formula  symmetry  case  method  result
RhRuZr4  P4/mmm  -  PBEsol  calculated bandgap 0.00 eV
N  P42/mnm  at 3 GPa  CHGNet 0.3.0+D3(BJ) (machine-learned potential)  average volume per atom 14.7 Å³ per atom